Computed values

## rhombohedral AgCl3Sn(0001) in R-3, No. 148, slab thickness = 12.0 Å
GGA-PBEsol results
ionization potential (IP): 6.48 eV

## BeZn2Te3 in Imm2, (100) surface, 8.4 Å film
HSE results
ionization potential (IP): 5.77 eV